Calculated properties

Q: What does HSE06 give for Na substituting for Sr in SrY2O4 (Cmcm) (1 in 4) (remark: doubtful: it includes the strain energy of another functional's geometry)?
A: The substitutional energy is 5.29 eV.

Task: estimate the SevenNet-l3i5 (machine-learned potential) result for Ti substituting for Nb (Ti_Nb) (7-fold site) in Nb5Se4 (I4/m, no. 87) (1 in every 15 substituted).
Answer: substitutional energy -0.83 eV

Q: What does HSE06 give for Fe substituting for Pt (Fe_Pt) (11-fold site) in Pt2Si (P31m, no. 157) (1 in every 18 substituted)?
A: The substitutional energy is 0.39 eV.

Q: What does r²SCAN+rVV10 give for Zn substituting for Pt (Zn_Pt) (next to 12 Cu) in Pt3AgCu8 (Pmmm, no. 47) (1 in every 12 substituted)?
A: The substitutional energy is 0.05 eV.

Q: What does vdW-DF3-opt1 give for Si substituting for In (Si_In) in Y2Sc3InN6 (Pmmm, no. 47) (1 in every 4 substituted) (remark: doubtful: it includes the strain energy of another functional's geometry)?
A: The substitutional energy is -0.73 eV.

Q: What does PET-MAD-S 1.6+D3(BJ) (machine-learned potential) give for Hg substituting for In in NaAgIn2Te4 (I-42m) (1 in 8)?
A: The substitutional energy is 1.19 eV.

Task: estimate the r2SCAN result for C substituting for S (C_S) (site 1 of 3) in GeS2 (Fdd2, no. 43) (1 in every 24 substituted).
Answer: substitutional energy 4.67 eV

Task: estimate the MACE-MPA-0 (machine-learned potential) result for Co substituting for Ru (Co_Ru) in Hf2RuSi2 (C2/m, no. 12) (1 in every 6 substituted).
Answer: substitutional energy 0.16 eV